Simulation summary

Calculations on LaFeAl4 (001) (Pmma, #51) (20.7 Å film) with PBEsol yield a work function φ of 3.17 eV.